Calculated properties

DFT-LDA predicts that the (110) surface of ScZnGa2 [P4/mmm] has a work function of 4.19 eV. r2SCAN meta-GGA predicts that Mo2Si(1 0 3) [I4/mcm, #140] has a work function of 4.31 eV. DFT (PBEsol) predicts that Sn4P3(10-17) [R-3m, #166] has a work function of 4.17 eV. r2SCAN meta-GGA predicts that La5In2(1 1 -3) [C2/c, #15] has a work function of 3.13 eV. r2SCAN meta-GGA predicts that the (110) surface of SrPtSi [P213] has a work function of 2.44 eV. r2SCAN meta-GGA predicts that the (110) surface of ScAu [Pm-3m] has a work function of 3.69 eV. r2SCAN meta-GGA gives Mg2OsCu3(11-23) [R-3m, #166] a work function of 4.09 eV. r2SCAN meta-GGA predicts that Mg3RhIn(0 1 0) [Cmcm, #63] has a work function of 3.64 eV.